- bare platinum (111) facet, etch step CHF3(g) → CHF2 (on 1 Pt) + F (on 1 Pt) (CHF3 breaking its C-F bond), surface unit cell of 1.07 nm²: rev-vdW-DF2//r2SCAN+rVV10 (remark: not checked against measurements; its electronic state is in doubt) reactant adsorption energy before reaction (negative means binding) -0.18 eV, ΔE_rxn (separated reactants → product) 0.38 eV